Calculated properties

PBEsol run on tetragonal HfGeSi4N8 in #82 (remark: doubtful) finished: hole mass (harmonic mean over directions) = 2.286 m_e
LDA+U run on Pb2TiSnO6 in P4mm finished: hole mass (harmonic mean over directions) = 0.668 m_e
LDA run on trigonal ordered Mo0.5W0.5S0.5Se1.5 in #156, +1.5% uniaxial strain along [0001] finished: hole mass (harmonic mean over directions) = 0.981 m_e
vdW-DF-cx run on monoclinic LiScAlNbO6 in #6 (remark: doubtful) finished: hole mass (harmonic mean over directions) = 3.917 m_e
PBE+D3(BJ) run on trigonal GaAl2N3 in #156, +1.5% biaxial strain in the (10-10) plane, other dimensions held (remark: doubtful) finished: hole mass (harmonic mean over directions) = 0.553 m_e
GLLB-SC run on rhombohedral ordered ZnSn0.5Ge0.5O3 in #146, +2.25% biaxial strain in the (0001) plane, other dimensions held (remark: doubtful) finished: hole mass (harmonic mean over directions) = 3.786 m_e
GLLB-SC run on trigonal Sc2Ge2Te5 in #164 finished: hole mass (harmonic mean over directions) = 0.540 m_e
GLLB-SC run on tetragonal ordered PbZr0.5Ti0.5O3 in #99, -1% biaxial strain in the (100) plane finished: hole mass (harmonic mean over directions) = 0.619 m_e
WC run on YSc2In2N5 in R3m, -1.5% biaxial strain in the (0001) plane finished: hole mass (harmonic mean over directions) = 0.417 m_e
PBEsol run on trigonal NaAgB2H8 in #156 (remark: doubtful) finished: hole mass (harmonic mean over directions) = 0.733 m_e
r²SCAN run on trigonal Cd6S4SeTe in #156 (remark: doubtful: the gap is so narrow that the bands may be inverted) finished: hole mass (harmonic mean over directions) = 0.292 m_e
PBE run on ScInN2 in R-3m finished: hole mass (harmonic mean over directions) = 0.412 m_e, shear modulus (Hill average) = 98.11 GPa, Young's modulus (Hill average) = 248.2 GPa, elastic constant C11 = 351.3 GPa, elastic constant C12 = 102.0 GPa
r²SCAN run on Ga4SeS3, sheet, +0.8% uniaxial strain in its plane, at right angles to a shortest lattice vector (remark: doubtful) finished: hole mass (harmonic mean over directions) = 2.578 m_e
PBEsol run on orthorhombic scandium tantalate in #65 finished: hole mass (harmonic mean over directions) = 2.125 m_e, shear modulus (Hill average) = 95.19 GPa, Young's modulus (Hill average) = 247.0 GPa
PBEsol run on orthorhombic disilicon dinitride oxide in #36, -4.5% biaxial strain in the (010) plane (remark: doubtful) finished: hole mass (harmonic mean over directions) = 2.540 m_e
PW91 run on trigonal ordered Ga0.25Al0.75N in #156 finished: hole mass (harmonic mean over directions) = 0.697 m_e